Computed values

Formula, Symmetry, Case, Method, Remark, Result
ScZrN, "P-6m2, #187", Mg_i center, r2SCAN, -, binding energy of one added Mg atom -2.19 eV; voltage for one added Mg atom -1.10 V; volume that one added Mg atom takes up 16.3 Å³; change of the cell's net moment with one Mg atom added 1.48 μB
Sr6Cu3N5, P42mc, interstitial Mg, r2SCAN, "with one Cu atom pushed out of its site, with the framework broken", binding energy of one added Mg atom -1.95 eV